PtNiSi (space group No. 194) was studied in revPBE, where its volume equals 13.0 Å³ per atom. SnAg2Cd (space group No. 225) (at 12 GPa) was studied in LDA, where its density of states within about 0.2 eV of the Fermi level equals 0.303 states/eV per atom. ordered GeHf0.5Ti0.5O3 (space group No. 225) (on the lattice of Sn2HfTiO6) was studied in r²SCAN, where its mean distance to the nearest neighbour equals 2.141 Å and its mean distance from the Ge site to its 12 nearest neighbours equals 2.836 Å. Hf3Zr3SiC2N3 (space group No. 8) (-0.8% biaxial strain in the (001) plane) was studied in MS2, where its density of states within about 0.4 eV of the Fermi level equals 0.266 states/eV per atom. ordered W0.5Mo0.5O3 (space group No. 51) was studied in PBEsol, where its calculated smallest direct gap equals 0.215 eV. VRhCd2 (space group No. 225) was studied in MACE-MPA-0 (machine-learned potential), where its shear modulus (Hill average) equals 32.15 GPa, its Young's modulus (Hill average) equals 86.98 GPa, its elastic constant C11 equals 105.0 GPa, its elastic constant C12 equals 95.32 GPa, its elastic constant C44 equals 85.45 GPa and its Poisson's ratio (Hill average) equals 0.353. ordered Sn0.25Ge0.25Si0.5O2 (space group No. 44) (at 10 GPa) was studied in PBE, where its mean electron mass equals 0.33 electron masses. Within PBE, ordered Mg0.2Cd0.2Zn0.6O (space group No. 160) (+1.5% biaxial strain in the (10-10) plane) is found to have a calculated smallest direct gap of 0.452 eV. AuGaSTe (space group No. 160) (at 1.5 GPa) was studied in PBE+D3(BJ), where its calculated band gap equals 0.00 eV. IrPt (space group No. 166) was studied in r²SCAN, where its density of states within about 0.2 eV of the Fermi level equals 1.226 states/eV per atom and its mean Fermi velocity equals 5.188 10⁵ m/s. Co2AlSi2 (space group No. 164) (+3.38% shear strain between [11-20] and [0001]) was studied in r2SCAN+rVV10, where its density of states within about 0.2 eV of the Fermi level equals 0.294 states/eV per atom. Within PBEsol, a freestanding sheet of ordered GeS0.5Se0.5 (+2% uniaxial strain in its plane, at right angles to a shortest lattice vector, other dimensions held) is found to have a lowest optical phonon at the zone centre (negative if imaginary) of 78.22 cm⁻¹. A freestanding sheet of CdInAlSe4 was studied in PBE+D3(BJ), where its mean electron mass equals 0.15 electron masses. Te-I was studied in r2SCAN+D3(BJ), where its lowest optical phonon at the zone centre (negative if imaginary) equals 89.10 cm⁻¹. Within PBE, FeMoPPb (space group No. 6) is found to have a density of states within about 0.2 eV of the Fermi level of 0.535 states/eV per atom, a spin polarisation near the Fermi level of -30.71 % and a largest spin moment on one atom of 1.063 μB. Within PBEsol+D3(BJ), KF (space group No. 225) (+2.4% biaxial strain in the (001) plane, other dimensions held) is found to have a lowest optical phonon at the zone centre (negative if imaginary) of 165.5 cm⁻¹. Within vdW-DF-cx, PbCaFeBiO6 (space group F-43m) is found to have a net moment of 0.29 μB per atom. ordered AlTe0.25Se0.375S0.375 (space group No. 8) was studied in PBEsol+D3(BJ) (remark: doubtful: it includes the strain energy of another functional's geometry), where its energy of formation equals -0.57 eV per atom. ordered SnZr0.5Ti0.5O3 (space group No. 25) (+3% uniaxial strain along [001], other dimensions held) was studied in HSE03, where its calculated smallest direct gap equals 2.720 eV. Within PBEsol, HfGeSi2O8 (space group No. 5) is found to have a mean electron mass of 0.62 electron masses. WRuIr2O8 (space group Pmmm) was studied in SevenNet-l3i5 (machine-learned potential), where its volume equals 11.3 Å³ per atom. Within PBE+D3(BJ), ZrPtS2Se2 (space group P3m1) is found to have a volume of 21.8 Å³ per atom. Y5AlN6 (space group P-6m2) was studied in PET-OMat-S (machine-learned potential), where its volume equals 16.3 Å³ per atom. Within r2SCAN+D3(BJ), HfSnSSe3 (space group No. 156) (-2% biaxial strain in the (0001) plane) is found to have a strain normal to the (0001) plane of 1.144 %. Within PBEsol, ZnMn2Se4 (space group No. 227) (+1.5% uniaxial strain along [001], other dimensions held) is found to have a calculated band gap of 0.00 eV. Within LDA, CaTaNb2O6 (space group No. 38) (on the lattice of BaTaNb2O6) (remark: doubtful) is found to have a density of states within about 0.2 eV of the Fermi level of 0.321 states/eV per atom. MnNiZn2Te4 (space group No. 25) (-2% biaxial strain in the (001) plane) was studied in PBE (remark: doubtful), where its volume equals 27.9 Å³ per atom. Within PBE, a sheet of WSSe (-1% biaxial strain in its plane) is found to have an energy relative to the unstrained cell of 3.212 meV/atom and a mean in-plane stress, positive in tension of -1.637 N/m. RbAgAu6S4 (space group No. 8) was studied in PBE (remark: doubtful), where its mean electron mass equals 0.36 electron masses. SnGeSi (space group No. 164) (-2.25% uniaxial strain along [11-20], other dimensions held) was studied in GFN1-xTB (tight binding), where its energy relative to the unstrained cell equals 4.311 meV/atom and its uniaxial stress, positive in tension equals -2.348 GPa. NaCl-type SnSe was studied in LDA, where its energy of formation equals -0.44 eV per atom. When SnSe (Pnma) is measured, the formation enthalpy is -92 kJ/mol (298 K). Within PET-OMAD-S (machine-learned potential), CaCuP (space group No. 194) (+3% uniaxial strain along [0001], other dimensions held) (remark: without LO-TO splitting) is found to have a top optical phonon of 294 cm⁻¹.